DFT results

At the ωB97M-V/SMD//B3LYP-D4 level, the aqueous oxidation of the Ge-H bond of Ge(GeH3)2(OH)-H (a cluster model of germanium) by peracetic acid (3 further explicit waters, etchant at 1 mol/L, one-step oxidation) (remark: this method missed its lab check; B3LYP-D4 and ωB97M-V disagree, so the saddle may be misplaced; probably too high, as this functional overestimates saddles with a long O-O bond; ωB97M-V's barriers for Ge and SiGe are far above those from measured etch rates) shows a gas-phase electronic part of the Gibbs energy barrier at 25 °C of 61.7 kJ/mol, a continuum solvation part of the Gibbs energy barrier at 25 °C of 3.2 kJ/mol, a zero-point part of the Gibbs energy barrier at 25 °C of -1.5 kJ/mol, a thermal enthalpy part of the Gibbs energy barrier at 25 °C of 1.6 kJ/mol and an entropic (-TΔS) part of the Gibbs energy barrier at 25 °C of 49.5 kJ/mol.